{"compound": "trigonal Pt2Al3", "space_group": "#164", "method": "DFT-PBEsol", "lattice constant a [Å]": 4.207, "lattice constant c [Å]": 5.178, "density [g/cm³]": 9.856, "mean distance to the nearest neighbour [Å]": 2.512, "shortest distance from Pt to its first shell of neighbours [Å]": 2.497, "longest distance from Pt to its first shell of neighbours [Å]": 2.965, "experimental value": "a = 4.209 Å (hexagonal); Pt2Al3 (phase not stated): density = 9.862 g/cm³ (phase stable below 1794 K, X-ray)"}
{"compound": "monoclinic TiPtTe4", "space_group": "#10", "system": "at 4 GPa", "method": "r2SCAN+D3(BJ)", "lattice constant a [Å]": 5.728, "lattice constant b [Å]": 3.885, "lattice constant c [Å]": 6.656, "density [g/cm³]": 8.447, "mean distance to the nearest neighbour [Å]": 2.697}
{"compound": "orthorhombic ordered In0.5Ga0.5Te0.5Se0.5", "space_group": "#46", "method": "DFT (r2SCAN)", "lattice constant a [Å]": 6.521, "lattice constant b [Å]": 8.401, "lattice constant c [Å]": 8.361, "density [g/cm³]": 5.672, "mean distance to the nearest neighbour [Å]": 2.694, "shortest distance from In to its first shell of neighbours [Å]": 3.260}
{"compound": "hexagonal NiCoIn", "space_group": "#194", "system": "at 12 GPa", "method": "DFT-PBE", "lattice constant a [Å]": 4.240, "lattice constant c [Å]": 5.039, "density [g/cm³]": 9.840, "mean distance to the nearest neighbour [Å]": 2.472, "shortest distance from In to its first shell of neighbours [Å]": 2.448, "longest distance from In to its first shell of neighbours [Å]": 2.753}